Computed values

LaGa3Al [I4mm], (100) surface, 11.2 Å film by r2SCAN+SOC (remark: doubtful: it includes the strain energy of another functional's geometry) => surface energy 0.69 J m⁻²